First-principles data

Compound  System  Functional  Remark  Result
Al solute at the fcc Ir Σ7 (321)[-111] STGB  1.21 at/nm² of solute  PBEsol  the same calculation in r2SCAN missed its lab check  segregation energy from its most stable site in bulk Ir (negative if bound) (most stable site) -0.18 eV
S diffusion along the coincidence interface of Ir(111) with Si-terminated 3C-SiC(111)  4:3 lattice match, 30° rotation, strains of 1.9% and 1.9% in SiC  PBEsol  the same calculation in r2SCAN missed its lab check; an idealized interface  segregation energy from its most stable site in bulk Ir (negative if bound) -1.03 eV